SOCl2 on the TiN(111) surface passivated by a complete layer of NH where the next N layer would be, associative (non-dissociative) adsorption at 1.08 nm⁻²; r²SCAN+rVV10 (remark: an idealized termination; at best metastable, as a reacted form is lower in r2SCAN+rVV10; a bond of the surface opens); shortest bond from adsorbate O to surface Ti: 1.89 Å; shortest hydrogen bond (N-H···Cl, from the surface's H to the acceptor): 2.13 Å; largest change in S-Cl bond length on adsorption: 0.305 Å; largest change in S-O bond length on adsorption: 0.179 Å
MeOH adsorbed on bare anatase TiO2(101), associative (non-dissociative) adsorption at 0.86 nm⁻²; r²SCAN+rVV10; shortest bond from adsorbate O to surface Ti: 2.20 Å; largest change in C-O bond length on adsorption: 0.018 Å; largest change in O-H bond length on adsorption: 0.010 Å; largest change in C-H bond length on adsorption: -0.008 Å